Simulation summary

When neutral antisite In on the Al sublattice (In_Al) (site 2 of 2) in InAl₃Sb₄ [I-42m, tetragonal] (32 atoms per supercell) is calculated with CAM-B3LYP, the computed max. energy gap near EF is 3.859 eV and the computed gap between the highest occupied and lowest unoccupied levels is 3.859 eV.
We ran r2SCAN meta-GGA on a LaNiAl₄Ge₂(10-10) slab [R-3m, rhombohedral] (3.6-Å-thick slab) and found that its γ_surf is 1.45 J m-2.
We ran mBEEF on a BaRhO₆I(11-20) slab [P312, trigonal] (7.9-Å-thick slab) and found that its electron affinity χ is 4.71 eV.
We ran PET-OMat-S (machine-learned potential) on Fe₃CoN₄ [P-43m, cubic] and found that its V/N is 9.5 A^3/atom.
When Sr₂YS₃ [P-3m1, trigonal] is calculated with r2SCAN meta-GGA, the V/N is 24.9 A^3/atom.
We ran r2SCAN meta-GGA on In₅Al₃P₇As [R3m, rhombohedral] and found that its a-axis lattice constant is 4.076 Å and its cell length c is 80.16 Å.
When the (110) surface of SrTcO3 [C2/m] (10.4 Å film) is calculated with DFT-LDA (remark: doubtful: it includes the strain energy of another functional's geometry), the γ_surf is 0.90 J m-2.
When Mn on the Cu site (Mn_Cu) in Ag₃CuCl₄ [I-42m, tetragonal] (1 out of 4) is calculated with DFT (PBEsol), the a-axis lattice constant is 5.789 Å, the cell length c is 11.39 Å, the ⟨dNN⟩ (dopant site, 4-fold coordination) is 2.355 Å and the change in cell volume per atom is 1.646 %.
We ran SOGGA11 on a neutral Al vacancy (site 1 of 3) in TiRu6Al5 [I4/mmm] (24-atom cell) and found that its electronic DOS in a window of about ±0.4 eV centered on the Fermi energy is 0.873 states/eV per atom.
When P on the O site (P_O) (site 6 of 7) in PbZr₃O₇ [P2₁/m, monoclinic] (1 out of 28) is calculated with DFT-LDA, the total magnetic moment per cell is 1 μB and the maximum local spin moment is 0.558 μB.
When a Sc₈FeCu₂(1 1 0) slab [C2/m, monoclinic] (4.5-Å-thick slab) is calculated with HSE06 hybrid DFT, the computed band-gap energy is 0.00 eV.
We ran WC on the (010) surface of Pb3S2Se [P21/m] (9.0 Å film) (remark: doubtful: the cells may differ in a second way, such as a distortion that only some of them made, so their differences needn't come from the stated change) and found that its electron affinity χ is 3.56 eV.
When the (110) surface of MgZrNi2 [Fm-3m] (4.4 Å film) is calculated with DFT-LDA, the work function φ is 3.90 eV.
When Mg on the Ag site (Mg_Ag) in YPtAg₂ [I4/mmm, tetragonal] (1 out of 18) is calculated with r2SCAN+SOC (remark: doubtful: it includes the strain energy of another functional's geometry), the substitutional energy is -0.18 eV.
We ran r2SCAN meta-GGA on a Rh2O3(II)-type Fe₂O₃(1 0 0) slab (6.9-Å-thick slab) and found that its magnetic moment per atom is 1.88 μ_B/atom.
When the (001) surface of Ir2Co5 [C2/m] (16.8 Å film) is calculated with DFT (PBEsol), the work function φ is 4.78 eV.